{"formula": "Au2PtLa8", "sg": "#12", "xc": "DFT (r2SCAN)", "R(450 nm) [%]": 62, "R(550 nm) [%]": 67, "R(633 nm) [%]": 67, "R(650 nm) [%]": 67}
{"formula": "Ca5Ag2Si2", "sg": "Cmce", "xc": "DFT (r2SCAN)", "R(450 nm) [%]": 55, "R(550 nm) [%]": 38, "R(633 nm) [%]": 43, "R(650 nm) [%]": 44}
{"formula": "CoMoB", "sg": "#62", "xc": "DFT (r2SCAN)", "R(450 nm) [%]": 55, "R(550 nm) [%]": 59, "R(633 nm) [%]": 62, "R(650 nm) [%]": 63}
{"formula": "Na2Pd3In", "sg": "R-3m", "xc": "DFT (r2SCAN)", "R(450 nm) [%]": 57, "R(550 nm) [%]": 56, "R(633 nm) [%]": 59, "R(650 nm) [%]": 59}